Simulation summary

ωB97M-V//ωB97X-D3(BJ) run on gaseous Fe(CO)4(NMe3), name: tetracarbonyl(trimethylamine)iron finished: iron 3d content of the orbital vacated by vertical electron removal = 61 %, carbon 2p content of the orbital vacated by vertical electron removal = 18 %, oxygen 2p content of the orbital vacated by vertical electron removal = 13 %, carbon 2s content of the orbital vacated by vertical electron removal = 4 %, root-mean-square radius of the orbital emptied on vertical ionisation = 1.5 angstrom
r²SCAN run on amorphous In-Ga-Zn oxide (In:Ga:Zn = 10:1:1), In atom (bonded to 5 O; to 6 O without the defect; 2.88 Å from the defect) at an O vacancy (charge +2; the missing O was bonded to 3 In and 1 Ga; nearest metals Ga at 2.0 Å, In at 2.3 Å, In at 2.4 Å, In at 2.9 Å and In at 3.5 Å) (remark: such values missed their lab check, which had only other elements; a learned potential made the glass; includes a lasting rearrangement of the glass) finished: ¹¹⁵In quadrupolar coupling constant C_Q = 348 MHz, EFG asymmetry parameter η = 0.05
LAK ΔSCF on r²SCAN geometries run on amorphous Ga-Zn oxide (Ga:Zn = 5:1), Ga atom (neighbours O at 1.82, 1.86 and 1.88 Å; H at 1.55 Å; nearest metal Ga at 3.14 Å; 1.55 Å from the defect) at an O vacancy holding one H (charge +1; as H on metal; the missing O was bonded to 3 Ga; nearest metals Ga at 1.8 Å, Ga at 2.3 Å, Ga at 3.1 Å, Zn at 3.1 Å and Ga at 3.5 Å) (remark: not checked against measurements; a learned potential made the glass; without the cell's charged background, about 0.2 eV higher per unit of positive charge) finished: Ga 2p core-level binding energy shift relative to the Ga average in the defect-free film = 0.17 eV
harmonic transition-state theory on rev-vdW-DF2 run on CO(a) → C(a) + O(a) over the Si/Ti-terminated Ti5Si3(0001) facet (remark: this method missed its lab check on barriers; the program warned about an electronic state) finished: log10(kf/s⁻¹) at 200 °C = 3.5, log10(kf/s⁻¹) at 300 °C = 5.2, log10(kf/s⁻¹) at 400 °C = 6.4, log₁₀ of the surface reaction probability per collision from the gas phase at 300 °C = 0.0
optB88-vdW on rev-vdW-DF2 geometries run on unmodified gold (111), ordered monolayer of the phosphonic acid C11H25O4P (R-PO(OH)2 → RPO3H* + ½ H2, R = 11-hydroxyundecyl), molecular coverage 3.43 nm⁻², 1 per periodic cell (remark: not checked against measurements; without the herringbone reconstruction) finished: ΔE_rxn per molecule (vs uncoated surface + gas, negative if favourable) = -1.79 eV
RPBE//r²SCAN+rVV10 run on Si(100)-(2×1), with one H on each dimer atom, etch step (*Si)2(*SiH)SiF + HF(g) + H2O(g) → (*Si)2SiF2 + *SiH2 + H2O(g) (HF breaking the Si-Si dimer bond, with H2O as the proton's relay; doped with As; As in place of a subsurface Si, two bonds from the site), 1.18 nm² cell (remark: not checked against measurements; a state is metallic, and so sensitive to the k-mesh) finished: E_coads (both molecules before reaction, negative when bound) = -0.30 eV
HSE06-D3(BJ)//r²SCAN+rVV10 run on (10-10)-oriented AlN surface, otherwise free of adsorbates, reaction B(C2H5)3(g) + NH2* → NH(B(C2H5)2)* + C2H6(g) (exchange with a surface group; the two bonds swap partners) at a surface Al atom, a neighbouring N is H-terminated, 1.23 nm² supercell (remark: not checked against measurements) finished: transition-state energy above the adsorbed reactants = 1.99 eV, TS energy relative to isolated reactants = -0.11 eV, reverse barrier height measured from the adsorbed product state = 2.43 eV
rev-vdW-DF2 run on bare Ag(111), ordered monolayer of the phosphonic acid C10H6F17O3P (R-PO(OH)2 → RPO3* + H2, R = 1H,1H,2H,2H-perfluorodecyl) (remark: not checked against measurements; a small difference, which magnifies errors) finished: incremental reaction energy per added molecule (2.32 → 2.78 nm⁻², negative if exothermic) = -0.8 eV, incremental reaction energy per added molecule (2.78 → 3.47 nm⁻², negative if exothermic) = -0.6 eV
r²SCAN run on Al (space group Fm-3m, no. 225), interstitial S diffusion, highest TS for 3D diffusion, S coordination: 6 Al, off-lattice host Al finished: S Bader charge = -2.22 e, V_Bader(S) = 22.8 Å³
r²SCAN on r²SCAN+rVV10 geometries run on bare anatase TiO2(101), intact adsorbed W(CO)6, coverage 0.86 per nm² finished: adsorption-induced vacuum level shift ΔE_vac (relative to the surface without adsorbate) = -0.61 eV
r²SCAN+rVV10 run on (Zn, Hf) co-doped layered hexagonal AlN with 8.33% Zn and 8.33% Hf on the cation sites, layers held flat, epitaxial constraint: wurtzite-phase (0001), biaxial strain +1%, single quasirandom configuration, Al40Zn4Hf4N48 finished: V per cation = 19.73 Å³, c/a = 1.399, (σxx + σyy)/2 with z along the plane normal, tensile positive = -22.1 GPa
r²SCAN+rVV10 run on SiH3(NiPr2) adsorbed on bare TiN(111), ending in Ti, coverage 1.08 per nm², intact (remark: this method missed its lab check; the slab's magnetism is unchecked; the slab's magnetism is probably much exaggerated; at best metastable, as a reacted form is lower in r2SCAN+rVV10) finished: binding energy to the surface (negative if bound) = -3.08 eV